Simulation summary

crystal; system; theory; remark; energy of segregation from the same kind of site in bulk CoSi2 to the most stable site (negative if bound) [eV]
interstitial O at the Σ9 (221)[1-10] symmetric tilt grain boundary in fluorite CoSi2; 0.79 solute atoms per nm²; r2SCAN; not checked against measurements; -1.18